Simulation summary

Crystal; Case; Method; Remark; Result
α-cristobalite SiO2(101) pre-covered with 4.9 F/nm² and then loaded with 0.6 HF/nm²; recoil ejection of SiF(OH) from the surface, 1.63 nm² cell, 0 K, initial velocity along the outward normal given to the whole SiF(OH) unit, which is anchored by 2 Si-O bonds and whose Si sits 1.47 Å below the top atom; r²SCAN+rVV10 on r²SCAN geometries; not checked against measurements; frozen-fragment dissociation energy for loss of neutral SiF(OH) 10.96 eV
ruthenium (10-10) (clean starting surface, added oxygen coverage 6.5 nm⁻²); recoil ejection of O from the surface, oxygen at the very top of the slab, attached through 3 O–Ru bonds, recoiling perpendicularly outward, 0 K, 0.92 nm² cell; r²SCAN+rVV10 on r²SCAN geometries; the same calculation in r2SCAN missed its lab check on differences between elements' cohesive energies; E_removal (neutral O to infinite separation, unrelaxed) 5.62 eV
surface obtained by adding 5.6 H atoms per nm² to the bare (100) face of TiN; recoil ejection of TiH from the surface, TiH kicked as a whole normal to and out of the surface, 4 Ti-N and 1 Ti-H bonds to the surface, Ti lying 2.19 Å below the top atom, 0.71 nm² lateral cell, 0 K; PBEsol on r²SCAN geometries; not checked against measurements; frozen-fragment dissociation energy for loss of neutral TiH 9.05 eV
reconstructed clean m-HfO2(001) surface, subsequently with S substituted for O at 11.4 nm⁻²; recoil ejection of HfS from the surface, HfS with its bridging ligands kicked collectively along the outward normal, 2 Hf–O + 4 Hf–S + 2 S–Hf bonds to the surface, Hf depth 1.36 Å below the top atom, cell area 1.06 nm², 0 K; RPBE on r²SCAN geometries; not checked against measurements; frozen-fragment dissociation energy for loss of neutral HfS 13.03 eV
ZrO2(-111) (monoclinic), bare then modified, O ⟶ 2 F at 0.8 nm⁻²; recoil ejection of F from the surface, T = 0 K, cell area A = 1.33 nm², outward recoil ⊥ surface, F bound to 2 substrate Zr atoms, height −0.18 Å relative to the topmost atom; r²SCAN+rVV10 on r²SCAN geometries; not checked against measurements; E_removal (neutral F to infinite separation, unrelaxed) 7.28 eV
copper (100) (clean starting surface, added chlorine coverage 7.9 nm⁻²); recoil ejection of Cl from the surface, chlorine at the very top of the slab, attached through 4 Cl–Cu bonds, recoiling perpendicularly outward, 0 K, 1.01 nm² cell; r²SCAN; this method missed its lab check on differences between elements' cohesive energies; E_removal (neutral Cl to infinite separation, unrelaxed) 3.24 eV
molybdenum (110) (clean starting surface, added nitrogen coverage 4.8 nm⁻²); recoil ejection of Mo from the surface, outward kick perpendicular to the surface on the Mo atom (10 Mo-Mo plus 2 Mo-N surface bonds, 0.94 Å below the top atom), 0.84 nm² supercell at 0 K; PBEsol on r²SCAN geometries; the same calculation in r2SCAN missed its lab check on differences between elements' cohesive energies; E_removal (neutral Mo to infinite separation, unrelaxed) 10.20 eV
H-passivated Si(100)-2×1 (one H on every dimer atom) after H-to-I exchange at an areal density of 1.7 nm⁻²; recoil ejection of I from the surface, outermost I atom with 1 I-Si bond to the surface, recoil along the outward surface normal, 1.18 nm² cell, 0 K; r²SCAN+rVV10 on r²SCAN geometries; the same calculation in r2SCAN missed its lab check on differences between elements' cohesive energies; E_removal (neutral I to infinite separation, unrelaxed) 3.22 eV
surface of amorphous InGaZnO4, initially bare, with 6.0 HF per nm² added; recoil ejection of F from the surface, kick along the outward normal to F, 1 F-Zn and 1 F-In bonds to the surface, 0.38 Å below the highest atom, 1.16 nm² cell at 0 K; HSE06 on r²SCAN geometries; "not checked against measurements; a learned potential made the glass"; E_removal (neutral F to infinite separation, unrelaxed) 5.58 eV
(2×1)-reconstructed germanium (100) surface with one hydrogen atom bonded to each dimer atom; recoil ejection of H from the surface, H recoil at polar 50° from the outward normal, random open azimuth, H outermost with 1 H-Ge bond to the surface, 1.28 nm² slab cell, 0 K; r²SCAN; this method missed its lab check on differences between elements' cohesive energies; E_removal (neutral H to infinite separation, unrelaxed) 3.16 eV